{"compound": "Mg2PbHg4Te7", "space_group": "R3m", "method": "r2SCAN", "volume [Å³/atom]": 36.6}
{"compound": "ScO2", "space_group": "C2/m", "system": "(001) in-plane biaxial strain of -2.4%", "method": "HSE12", "computed band gap [eV]": 5.68}
{"compound": "Zn7Hf6", "space_group": "R-3m", "method": "HSE06", "formation energy [eV/atom]": -0.18}
{"compound": "SiBr3", "space_group": "R-3", "system": "keeping the SiI3 lattice", "method": "TASK", "remark": "doubtful", "hole mass (harmonic mean over directions) [m_e]": 3.134}
{"compound": "Al4Rh3Pt", "space_group": "Im-3m", "system": "keeping the PtNi3Al4 lattice", "method": "MACE-MPA-0 (machine-learned potential)", "shear modulus (Hill average) [GPa]": 103.8, "Young's modulus (Hill average) [GPa]": 278.1, "elastic constant C11 [GPa]": 380.9, "elastic constant C12 [GPa]": 244.4, "elastic constant C44 [GPa]": 137.4, "Poisson's ratio (Hill average)": 0.340}
{"compound": "Rb3PoF", "space_group": "Pm-3m", "method": "B1WC", "computed smallest direct gap [eV]": 2.566}
{"compound": "Al2In2Li4Se3S5", "space_group": "P1", "system": "(100) in-plane biaxial strain of +1%", "method": "r2SCAN", "remark": "doubtful", "hole mass (harmonic mean over directions) [m_e]": 0.680}
{"compound": "Cr3HfC2N2", "space_group": "C2/m", "method": "PBEsol+DMFT", "computed band gap [eV]": 0.00}
{"compound": "Ni4CoPd", "space_group": "Pmmm", "method": "PBEsol+SOC", "density of states within about 0.2 eV of the Fermi level [states/eV per atom]": 1.325, "largest spin moment on one atom [μB]": 1.775, "largest orbital moment on one atom, in size [μB]": 0.069}
{"compound": "Re3Si", "space_group": "Fm-3m", "method": "PBEsol", "bulk modulus [GPa]": 333}
{"compound": "TaTiMo5Pd", "space_group": "Immm", "method": "PBEsol", "volume [Å³/atom]": 15.4}
{"compound": "In2Au", "space_group": "Pnma", "system": "(010) in-plane biaxial strain of -1%", "method": "PBEsol", "remark": "doubtful", "energy relative to the unstrained cell [meV/atom]": 1.689}
{"compound": "Al5Cu6Ti", "space_group": "Cmmm", "method": "PET-MAD-S 1.6 (machine-learned potential)", "remark": "doubtful: it relaxed to a cell whose proportions differ from the given one's by over 8%; without LO-TO splitting", "highest zone-center phonon [cm-1]": 355}
{"compound": "PbSrGe2O6", "space_group": "Fm-3m", "system": "+1.5% [111] uniaxial strain, lateral dimensions fixed", "method": "HSE06", "computed band gap [eV]": 1.10}
{"compound": "K2AgF3", "space_group": "P-3m1", "method": "PBEsol", "formation energy [eV/atom]": -2.09}
{"compound": "ordered Ga0.625Al0.375As", "space_group": "Cm", "method": "r2SCAN", "volume [Å³/atom]": 22.8}